{"formula": "GeSiO4", "sg": "C2221", "case": "In substituting for Si, 1 in 4", "xc": "GGA-PBEsol", "total spin moment per cell [Bohr magnetons]": 1, "maximum local spin moment [Bohr magnetons]": 0.156}
{"formula": "ordered W0.5Mo0.5Se2", "sg": "P-6m2, #187", "case": "N_Se defect (next to 3 W), substitution level 1/16", "xc": "PBE+D3(BJ)", "remark": "doubtful", "total spin moment per cell [Bohr magnetons]": 0.069, "maximum local spin moment [Bohr magnetons]": 0.011}
{"formula": "hexagonal InN", "case": "C_N defect, substitution level 1/18", "xc": "HSE03", "remark": "doubtful: the k-mesh, or the interpolation on it, may be too coarse", "total spin moment per cell [Bohr magnetons]": 3, "maximum local spin moment [Bohr magnetons]": 0.363}
{"formula": "TlVO3", "sg": "Pbcm, #57", "case": "H_O defect (site 3 of 3), substitution level 1/24", "xc": "GGA-PBEsol", "total spin moment per cell [Bohr magnetons]": 1, "maximum local spin moment [Bohr magnetons]": 0.535}
{"formula": "ZnPtF6", "sg": "R-3", "case": "Sb substituting for Zn, 1 in 4", "xc": "rVV10", "remark": "doubtful", "total spin moment per cell [Bohr magnetons]": 1, "maximum local spin moment [Bohr magnetons]": 0.218}
{"formula": "ordered GaSe0.75S0.25", "sg": "P3m1, #156", "case": "Zn_Ga defect (site 3 of 4), substitution level 1/16", "xc": "HSEsol", "remark": "doubtful", "total spin moment per cell [Bohr magnetons]": 0.500, "maximum local spin moment [Bohr magnetons]": 0.069}
{"formula": "Ge3N4", "sg": "I-43d, #220", "case": "F_i (q = 0) defect, 28-atom supercell", "xc": "RPBE", "total spin moment per cell [Bohr magnetons]": 1, "maximum local spin moment [Bohr magnetons]": 0.122}
{"formula": "zinc-blende SiC", "case": "P_Si defect, substitution level 1/27", "xc": "GGA-PBEsol", "remark": "doubtful", "total spin moment per cell [Bohr magnetons]": 0.148, "maximum local spin moment [Bohr magnetons]": 0.001}
{"formula": "WSSe", "sg": "P3m1, #156", "case": "As_Se defect (site 2 of 4), substitution level 1/12", "xc": "r2SCAN+D3(BJ)", "remark": "doubtful", "total spin moment per cell [Bohr magnetons]": 0.250, "maximum local spin moment [Bohr magnetons]": 0.037}
{"formula": "ordered W0.5Mo0.5Te2", "sg": "Pmma, #51", "case": "Te_Mo (q = 0) defect, 24-atom supercell", "xc": "DFT-LDA", "remark": "doubtful", "total spin moment per cell [Bohr magnetons]": 0.196, "maximum local spin moment [Bohr magnetons]": 0.092}
{"formula": "MgCdZnO3", "sg": "P3m1, #156", "case": "Cu_Mg defect, -1% biaxial strain in the (0001) plane, 1/4 doping", "xc": "PBE+D3(BJ)", "total spin moment per cell [Bohr magnetons]": 1.042, "maximum local spin moment [Bohr magnetons]": 0.613}
{"formula": "Sc2GaAlO6", "sg": "R3, #146", "case": "Al_i (q = 0) defect, 40-atom supercell", "xc": "GGA-PBEsol", "total spin moment per cell [Bohr magnetons]": 0.902, "maximum local spin moment [Bohr magnetons]": 0.124}
{"formula": "GeSi5", "sg": "P-3m1, #164", "case": "P_Ge defect, substitution level 1/8", "xc": "GGA-PBEsol", "remark": "doubtful", "total spin moment per cell [Bohr magnetons]": 0.320, "maximum local spin moment [Bohr magnetons]": 0.014}
{"formula": "marcasite FeS2", "sg": "Pnnm, #58", "case": "Bi_S defect, +2% biaxial strain in the (001) plane, 1/16 doping", "xc": "TPSS", "remark": "doubtful: the moment doesn't fit the electron count, so bands are partly filled on this k-mesh", "total spin moment per cell [Bohr magnetons]": 0.848, "maximum local spin moment [Bohr magnetons]": 0.238}
{"formula": "corundum-type In2O3", "sg": "R-3c", "case": "Ce substituting for In, 25% Ce", "xc": "PBEsol+U", "total spin moment per cell [Bohr magnetons]": 0.991, "maximum local spin moment [Bohr magnetons]": 0.974}
{"formula": "ordered AlP0.75As0.25", "sg": "Amm2, #38", "case": "Hg_Al defect (next to 1 As and 3 P), substitution level 1/16", "xc": "GGA-PBE", "remark": "doubtful", "total spin moment per cell [Bohr magnetons]": 0.220, "maximum local spin moment [Bohr magnetons]": 0.034}
{"formula": "ordered MgSe0.5Te0.5", "sg": "Pmn21, #31", "case": "Sb_Te defect, substitution level 1/8", "xc": "DFT-LDA", "remark": "doubtful: the moment doesn't fit the electron count, so bands are partly filled on this k-mesh", "total spin moment per cell [Bohr magnetons]": 0.851, "maximum local spin moment [Bohr magnetons]": 0.194}
{"formula": "Ga3AlP3As", "sg": "P3m1, #156", "case": "Vac_Ga (q = 0) defect (next to 3 As and 1 P), 32-atom supercell", "xc": "GGA-PBEsol", "remark": "doubtful", "total spin moment per cell [Bohr magnetons]": 0.445, "maximum local spin moment [Bohr magnetons]": 0.120}
{"formula": "Hg2Zn3S2Te3", "sg": "Cm, #8", "case": "Al_Zn defect (site 1 of 3), substitution level 1/9", "xc": "HSE06+D3(BJ)", "remark": "doubtful", "total spin moment per cell [Bohr magnetons]": 0.000, "maximum local spin moment [Bohr magnetons]": 0.000}
{"formula": "ordered Hf0.5Ti0.5O2", "sg": "I-4m2, #119", "case": "Vac_Hf (q = 0) defect, 30-atom supercell", "xc": "r2SCAN meta-GGA", "total spin moment per cell [Bohr magnetons]": 4, "maximum local spin moment [Bohr magnetons]": 1.149}
{"formula": "KFeCl4", "sg": "P21/c, #14", "case": "S_Cl defect (site 2 of 4), substitution level 1/16", "xc": "r2SCAN meta-GGA", "total spin moment per cell [Bohr magnetons]": 19, "maximum local spin moment [Bohr magnetons]": 3.905}
{"formula": "Ga3Al3As5Sb", "sg": "P1, #1", "case": "Sb_Al (q = 0) defect (site 2 of 3), 24-atom supercell", "xc": "GGA-PBE", "total spin moment per cell [Bohr magnetons]": 0.087, "maximum local spin moment [Bohr magnetons]": 0.015}
{"formula": "Li2FeCoO4", "sg": "R-3m, #166", "case": "Cd_Li defect, substitution level 1/8", "xc": "GGA-PBEsol", "total spin moment per cell [Bohr magnetons]": 3.001, "maximum local spin moment [Bohr magnetons]": 0.749}
{"formula": "rhombohedral GaF3", "case": "Fe_Ga defect, substitution level 1/8", "xc": "GGA-PBE", "total spin moment per cell [Bohr magnetons]": 5, "maximum local spin moment [Bohr magnetons]": 4.160}